1. YPd5Te (P4/mmm): DFT (r2SCAN) DOS at EF with SOC 0.39 per eV per atom
2. orthorhombic Mn3Pd7Cu2 (Fmmm, No. 69): DFT (r2SCAN) Bader partial charge averaged over Mn sites 0.94 e, Bader partial charge averaged over Pd sites -0.44 e, Bader partial charge averaged over Cu sites 0.12 e
3. tetragonal KBaUS4 (I4mm, No. 107): hybrid DFT (HSE06) calculated energy band gap 2.12 eV
4. orthorhombic Nb6InSn (Amm2, No. 38): DFT (r2SCAN) Bader partial charge averaged over Nb sites 0.28 e, Bader partial charge averaged over In sites -0.71 e, Bader partial charge averaged over Sn sites -0.96 e